{"formula": "ferroelectric orthorhombic HfO₂", "case": "oxygen monovacancy (V_O), 4-fold Hf-coordinated O site, mean distance 2.18 Å, total magnetic moment 1 μB for q = -1 and 0 μB for q = -2", "xc": "r2SCAN meta-GGA", "remark": "such barriers missed their lab check, and real ones can be far lower", "classical electron-capture energy barrier from the crossing of the configuration-coordinate curves, initial charge -1 [eV]": 0.07, "Marcus barrier for electron capture in charge state -1 [eV]": 0.07}
{"formula": "β-Si₃N₄", "sg": "P6₃/m, no. 176", "case": "interstitial hydrogen atom (Hᵢ), total magnetic moment 1 μB for q = 0 and 0 μB for q = -1, metastable configuration at q = 0", "xc": "HSE06 hybrid DFT", "remark": "one charge is never the lowest (negative U); such barriers missed their lab check, and real ones can be far lower", "classical electron-capture energy barrier from the crossing of the configuration-coordinate curves, initial charge 0 [eV]": 0.75, "Marcus barrier for electron capture in charge state 0 [eV]": 0.77, "Marcus barrier for hole capture in charge state -1 [eV]": 0.02}
{"formula": "α-quartz SiO₂", "sg": "P3₂21, no. 154", "case": "phosphorus incorporated on the oxygen sublattice (P_O), total magnetic moment 1 μB for q = +2 and 2 μB for q = +1, metastable configuration at q = +2", "xc": "r2SCAN meta-GGA", "remark": "it has rearranged away from the named sites; the spin is unsure; a lower electronic state was found; one vibration describes it poorly; such barriers missed their lab check, and real ones can be far lower", "classical thermal barrier for hole capture from the 1D configuration-coordinate model, starting charge state +1 [eV]": 0.45}
{"formula": "monoclinic ZrO₂", "sg": "P2₁/c, no. 14", "case": "zirconium monovacancy (V_Zr), total magnetic moment 0 μB for q = 0 and 1 μB for q = -1", "xc": "HISS", "remark": "a lower electronic state was found; one vibration describes it poorly; the host also self-traps holes; such barriers missed their lab check, and real ones can be far lower", "classical thermal barrier for hole capture from the 1D configuration-coordinate model, starting charge state -1 [eV]": 0.05}
{"formula": "4H-SiC", "case": "silicon monovacancy paired with oxygen incorporated on the carbon sublattice (V_Si–O_C), at the h site of C and the k site of Si, spin moment 1 μB in charge state +1 and 2 μB in charge state 0", "xc": "HSE06 hybrid DFT", "remark": "may be a broken-symmetry spin state; such barriers missed their lab check, and real ones can be far lower", "classical thermal barrier for hole capture from the 1D configuration-coordinate model, starting charge state 0 [eV]": 0.57, "Marcus barrier for hole capture in charge state 0 [eV]": 0.56}
{"formula": "wurtzite GaN", "sg": "P63mc", "case": "Sc on Ga's site next to a vacancy of N, net spin 1 μB at charge 0 and 2 μB at charge -1", "xc": "r2SCAN meta-GGA", "remark": "the spin is unsure; one charge would lose its carrier to a band; such barriers missed their lab check, and real ones can be far lower", "classical electron-capture energy barrier from the crossing of the configuration-coordinate curves, initial charge 0 [eV]": 0.22, "Marcus barrier for electron capture in charge state 0 [eV]": 0.22, "Marcus barrier for hole capture in charge state -1 [eV]": 1.61}
{"formula": "β-Ga2O3", "sg": "C2/m", "case": "vacancy of Ga, on the Ga site with 4 O neighbours at a mean 1.84 Å, net spin 1 μB at charge 0 and 2 μB at charge -1, in a metastable form at charge 0", "xc": "r2SCAN meta-GGA", "remark": "one charge is never the lowest (negative U); may be a broken-symmetry spin state; the host also self-traps holes; from an extrapolated curve; such barriers missed their lab check, and real ones can be far lower", "classical thermal barrier for hole capture from the 1D configuration-coordinate model, starting charge state -1 [eV]": 0.03, "Marcus barrier for hole capture in charge state -1 [eV]": 0.05}
{"formula": "zinc blende Si₀.₅Ge₀.₅", "case": "iron incorporated on the silicon sublattice (Fe_Si), alloy with ordered site occupancy, spin-only moment 5 μ_B at charge state -1, 4 μ_B at charge state -2", "xc": "HSE06 hybrid DFT", "remark": "such barriers missed their lab check, and real ones can be far lower", "classical electron-capture energy barrier from the crossing of the configuration-coordinate curves, initial charge -1 [eV]": 0.23, "Marcus barrier for electron capture in charge state -1 [eV]": 0.22}
{"formula": "diamond cubic Si", "sg": "Fd-3m", "case": "interstitial Nb, net spin 1 μB at charge 0 and 0 μB at charge -1", "xc": "HSE06 hybrid DFT", "remark": "such barriers missed their lab check, and real ones can be far lower", "classical electron-capture energy barrier from the crossing of the configuration-coordinate curves, initial charge 0 [eV]": 0.05, "Marcus barrier for electron capture in charge state 0 [eV]": 0.04}